formula, space group, system, method, remark, result
beta-Si₃N₄, -, "iron interstitial, in its lowest form at each charge", HSE, the supercell may bias an open shell's anisotropy; not checked against measurements, "biaxial strain coefficient of the formation energy ((001) plane, tensile strain positive) in charge state +2, Fermi energy at the valence-band maximum -85 meV/%; minimum ∂E_form/∂ε over orientations, uniaxial tension along [100] with lateral relaxation, charge state +2, Fermi level at E_v -31 meV/%; maximum strain derivative of the defect formation energy over orientations, uniaxial tension along [100], charge state +2, Fermi level at the VBM -15 meV/%"
monoclinic HfO₂, "P2₁/c, monoclinic", "calcium–carbon defect pair (Ca_Hf–C_O), in its lowest form at each charge", r²SCAN, the supercell may bias an open shell's anisotropy; not checked against measurements, "biaxial strain coefficient of the formation energy ((001) plane, tensile strain positive) in charge state -1, Fermi energy at the valence-band maximum -292 meV/%; formation energy change per unit tensile strain under [100] uniaxial stress, q = -1, E_F at the valence band maximum -156 meV/%"
tetragonal GeO₂, -, "vanadium dopant on a germanium site, in its lowest form at each charge", DD-r2SCAN, the supercell may bias an open shell's anisotropy; not checked against measurements, "slope of the defect formation energy versus biaxial strain in the (001) plane (tensile positive) for charge state 0 -6 meV/%; strain derivative of the defect formation energy under uniaxial tension along [100], charge state 0 -2 meV/%"
rutile SnO₂, -, "gallium–gallium defect pair (Ga_Sn–Ga_Sn), in its lowest form at each charge", DD-r2SCAN, the supercell may bias an open shell's anisotropy; not checked against measurements, "biaxial strain coefficient of the formation energy ((001) plane, tensile strain positive) in charge state -1, Fermi energy at the valence-band maximum 69 meV/%; formation energy change per unit tensile strain under [100] uniaxial stress, q = -1, E_F at the valence band maximum 14 meV/%"